Calculated properties

crystal & symmetry & method & ratio of bulk modulus to shear modulus & speed of sound (longitudinal) [km/s] & transverse acoustic velocity [km/s] & Debye velocity [km/s] & characteristic Debye temperature Θ [K] & theoretical minimum κ$_L$ [W/mK] \\
\hline
Rb$_2$MnU$_3$O$_{11}$ & R$\bar{3}$c & r²SCAN+U & 2.41 & 4.76 & 2.46 & 2.76 & 332 & 0.88 \\